[HSE06] interstitial O near the a-Al2O3/a-InGa3Zn2O8 interface, a-InGa3Zn2O8 at 5.8 Å from interface 1, charge state +2: 1 O, charge state -2: 1 Ga + 2 In + 1 Zn (remark: one site in one model; shallow levels aren't counted; the defect moves or rebonds away from this site; its depth differs with its charge): stable charge with the Fermi level at the VBM of amorphous InGa3Zn2O8 = 2 e, stable charge with the Fermi level at the CBM of amorphous InGa3Zn2O8 = -2 e